DFT results

| Crystal | Case | Theory | Remark | ¹¹⁵In NMR quadrupolar coupling parameter C_Q [MHz] |
|---|---|---|---|---|
| reduced-density amorphous InGaZnO₄ (ρ = 5.53 g cm⁻³) | In atom (bonded to 6 O; 2.78 Å from the defect) at interstitial H (charge -1; as a hydroxyl; nearest metals In at 2.5 Å, Ga at 2.6 Å, In at 2.8 Å, In at 2.8 Å and Zn at 2.9 Å) | LAK on r2SCAN geometries | such values missed their lab check, which had only other elements; a learned potential made the glass; it may ionize in a larger cell; metals trap two of the electrons, and in HSE06 such forms are almost never as stable as charge +1 | 270 |